Simulation summary

When hexagonal ZrO is calculated with HSE12s, the N(E) within ~0.2 eV of E<sub>F</sub> is 0.021 states/eV per atom. We ran GAM on PdB<sub>2</sub>SiO<sub>6</sub> [R-3, No. 148] and found that its N(E) within ~0.2 eV of E<sub>F</sub> is 0.995 states/eV per atom. When TlCrIO6 [C2] (spins 120° spiral) is calculated with PBEsol+U, the maximum site-projected spin moment is 1.737 μ_B and the energy relative to the ferromagnetically initialized state is -11.48 meV per Cr atom. When Zr<sub>5</sub>IrIn<sub>4</sub> intermetallic [P4/mmm, No. 123] is calculated with DFT (PBEsol), the N(E) within ~0.2 eV of E<sub>F</sub> is 0.670 states/eV per atom. We ran BEEF-vdW on hafnium nickel antimonide (Hf<sub>4</sub>NiSb) [P4/mcc, No. 124] and found that its enthalpy of formation is -0.31 eV/atom. When WMn<sub>2</sub>Ni intermetallic [P4/mmm, No. 123] is calculated with DFT (PBEsol), the elastic modulus C<sub>12</sub> is 211.3 GPa, the elastic modulus C<sub>13</sub> is 243.8 GPa, the elastic modulus C<sub>33</sub> is 373.8 GPa, the elastic modulus C<sub>44</sub> is 206.8 GPa, the maximum site-projected spin moment is 0.852 μ_B and the VRH Poisson's ratio is 0.299. When Si<sub>2</sub>HCl<sub>5</sub> [P2<sub>1</sub>/c, No. 14] is calculated with vdW-DF2, the hole conductivity effective mass (directional harmonic mean) is 2.689 mₑ. When silver zinc scandium selenide (AgZn<sub>2</sub>ScSe<sub>4</sub>) [Pm, No. 6] is calculated with DFT (PBEsol), the theoretical density is 5.084 g/cc, the average nearest-neighbor distance is 2.465 Å, the a is 6.564 Å, the b lattice parameter is 4.061 Å, the unit-cell parameter c is 7.346 Å and the β angle of the conventional unit cell is 90.13 °.